First-principles data

MnCdTe2 in R3m, on the lattice of MnHgTe2 / DFT (PBEsol) / magnetization M 1.25 μB/atom
B2 SiRu, +1.6% biaxial strain in the (001) plane / r2SCAN meta-GGA / electronic density of states near the Fermi level (within about 0.2 eV) 0.112 states/eV per atom
monoclinic AlGaLa₂O₆ in No. 12, +1% biaxial strain in the (001) plane, other dimensions held / DFT-LDA / mean nearest-neighbour distance 2.005 angstrom / minimum distance from Al to its nearest neighbors 1.896 angstrom / d_max from Al to its first coordination shell 1.900 angstrom
trigonal ReTiS₄ in No. 164, on the lattice of WReS4 / PBE+D3(BJ) / mean nearest-neighbour distance 2.390 angstrom / mean bond length between the Ti site and its 6 nearest neighbours 2.388 angstrom
tetragonal SnInAg₉Au in No. 99 / DFT (PBE) / electronic density of states near the Fermi level (within about 0.4 eV) 0.295 states/eV per atom
tetragonal ZrSrB₄C₄ in No. 83 / DFT (PBEsol) / lattice constant a 5.350 angstrom / c 3.489 angstrom / mass per unit volume 4.491 g/cc / mean nearest-neighbour distance 1.751 angstrom
monoclinic Al₂GaN₂P in No. 4, +2% uniaxial strain along [100] / DFT (PBE) / electron band mass 0.23 m0
hexagonal zirconium(III) nitride (ZrN) in No. 194, +2.25% shear strain between [11-20] and [0001] / PET-OMat-S (machine-learned potential) / E(ε) − E(0) 2.203 meV/atom / τ_shear 2.572 GPa